First-principles data

## PtSnS (space group Pca21), (100) surface, 6.1 Å film
HSE06 hybrid DFT results
average nearest-neighbour interatomic distance: 2.385 Å
geometric slab thickness excluding atomic radii: 4.395 Å
minimum interatomic distance: 2.369 Å

## CaYO2Cl (space group C2/m), (010) surface, 7.9 Å film
HSE06 hybrid DFT results
average nearest-neighbour interatomic distance: 2.283 Å
geometric slab thickness excluding atomic radii: 6.238 Å
minimum interatomic distance: 2.138 Å

## Co2PtNi3Al6, (100) slab, thickness ≈ 12 Å, indexed as {102} in the underlying tetragonal cell, Ir substituted for the outermost Co
DFT (PBEsol) results
average nearest-neighbour interatomic distance: 2.462 Å
height difference Δz between the highest and lowest atoms: 10.74 Å
distance from a substituted site to the nearest host atom in the film: 2.471 Å

## (100)-oriented CrP surface (space group I4_1md), 6.0 Å thick
DFT (PBEsol) results
remark: doubtful
average nearest-neighbour interatomic distance: 2.278 Å
geometric slab thickness excluding atomic radii: 4.793 Å
minimum interatomic distance: 2.223 Å